DFT results

corundum (Al2O3), V_O-Ge_Al associate, net spin 0 μB at charge +3 and 1 μB at charge +2, in a metastable form at charge +3; r2SCAN (remark: one charge is never the lowest (negative U); the pair isn't bound at some charges; such energies were too low in their lab check); vertical emission energy for radiative electron capture at charge state +3: 4.08 eV; Franck-Condon photoionization energy for hole release from charge +3: 3.07 eV
monoclinic HfO2 (P2_1/c), Si_Hf-Nb_Hf associate, net spin 1 μB at charge 0 and 2 μB at charge -1, in a metastable form at charge 0; r2SCAN (remark: such energies were too low in their lab check); vertical emission energy for radiative electron capture at charge state 0: 0.21 eV; vertical electron photoionization energy of the defect in charge state -1: 1.81 eV
Si, Sb_Si-Pt_Si associate, net spin 0 μB at charge +1 and 1 μB at charge 0; DD-r2SCAN (remark: such values missed their lab check); vertical emission energy for radiative electron capture at charge state +1: 0.49 eV; vertical electron photoionization energy of the defect in charge state 0: 0.75 eV; vertical emission energy for radiative capture of a hole by the defect in charge state 0: 0.40 eV; Franck-Condon photoionization energy for hole release from charge +1: 0.66 eV
β-Si3N4, O_i-P_Si associate, net spin 0 μB at charge +1 and 1 μB at charge 0, in a metastable form at charge 0; HSE06 (remark: the pair isn't bound at some charges; such energies were too low in their lab check); vertical emission energy for radiative electron capture at charge state +1: 0.37 eV; vertical electron photoionization energy of the defect in charge state 0: 3.54 eV; vertical emission energy for radiative capture of a hole by the defect in charge state 0: 2.22 eV; Franck-Condon photoionization energy for hole release from charge +1: 5.40 eV
4H-SiC, V_Si-N_C associate, on the hexagonal site of C and the quasi-cubic site of Si, net spin 1 μB at charge -2 and 0 μB at charge -3; HSE06 (remark: such energies were too low in their lab check); vertical emission energy for radiative electron capture at charge state -2: 0.05 eV; vertical electron photoionization energy of the defect in charge state -3: 0.82 eV; vertical emission energy for radiative capture of a hole by the defect in charge state -3: 2.32 eV; Franck-Condon photoionization energy for hole release from charge -2: 3.09 eV
monoclinic ZrO2 (P2_1/c), Pb_Zr center, net spin 0 μB at charge 0 and 1 μB at charge -1; r2SCAN (remark: one charge is never the lowest (negative U); the host also self-traps holes; such energies were too low in their lab check); vertical emission energy for radiative capture of a hole by the defect in charge state -1: 1.48 eV; Franck-Condon photoionization energy for hole release from charge 0: 3.50 eV
alpha-quartz SiO2, Tc_Si center, net spin 1 μB at charge +2 and 2 μB at charge +1; HSE06 (remark: such energies were too low in their lab check); vertical emission energy for radiative electron capture at charge state +2: 5.92 eV; Franck-Condon photoionization energy for hole release from charge +2: 1.90 eV